{"compound": "clean W(110) surface", "system": "tetrakis(dimethylamido)hafnium adsorbed on a full inhibitor layer of octylphosphonic acid (bound by OctPO3H2 → PC8H18O3* + ½ H2; 5.4 per nm²), less one molecule per cell,, 1.48 nm² cell", "method": "r²SCAN+rVV10", "remark": "the reference layer relaxed to a lower form", "closest Hf···H contact, Hf of the molecule to H of an inhibitor [angstrom]": 3.32, "Δz of the precursor's Hf from the undisturbed layer's top heavy atom, positive above it [angstrom]": 3.2, "net Bader charge of the adsorbed molecule [e]": 0.02}
{"compound": "0.50 ML O/Mo(110) in the (2×1) phase (3-fold hollow sites)", "system": "tetrakis(dimethylamido)hafnium adsorbed on a full inhibitor layer of butanethiol (bound by BuSH → C4H9S* + ½ H2; 5.0 per nm²), less one molecule per cell,, 1.82 nm² cell", "method": "r²SCAN+rVV10", "remark": "the reference layer relaxed to a lower form", "closest Hf···H contact, Hf of the molecule to H of an inhibitor [angstrom]": 3.40, "Δz of the precursor's Hf from the undisturbed layer's top heavy atom, positive above it [angstrom]": 1.9, "net Bader charge of the adsorbed molecule [e]": 0.02}
{"compound": "amorphous HfO₂ film surface with an areal OH density of 6.7/nm²", "system": "(cyclopentadienyl)tris(dimethylamido)hafnium adsorbed on a full inhibitor layer of 1-octanethiol (bound by OctSH + OH* → C8H17S* + H2O; 4.2 per nm²), less one molecule per cell,, 1.19 nm² cell", "method": "r²SCAN+rVV10", "remark": "one patch of a glass that a learned potential made", "closest Hf···H contact, Hf of the molecule to H of an inhibitor [angstrom]": 3.30, "Δz of the precursor's Hf from the undisturbed layer's top heavy atom, positive above it [angstrom]": 0.4, "net Bader charge of the adsorbed molecule [e]": 0.02}
{"compound": "bare Cu(111)", "system": "HfCl4 adsorbed on a full inhibitor layer of benzoic acid (bound by PhCOOH → C7H5O2* + ½ H2; 5.4 per nm²), less one molecule per cell,, 1.48 nm² cell", "method": "r²SCAN+rVV10", "closest Hf···H contact, Hf of the molecule to H of an inhibitor [angstrom]": 3.46, "Δz of the precursor's Hf from the undisturbed layer's top heavy atom, positive above it [angstrom]": 3.2, "net Bader charge of the adsorbed molecule [e]": 0.01}